Computed values

compound & symmetry & theory & net spin moment [Bohr magnetons per atom] \\
\hline
cubic Ga1 Ir1 W1 & F-43m & r²SCAN+rVV10 & 0.00 \\